Computed values

formula & space group & method & net magnetic moment [μB/atom] \\
\hline
orthorhombic Cs2Ag2TiTe4 & C222 & r2SCAN+rVV10 & 0.00 \\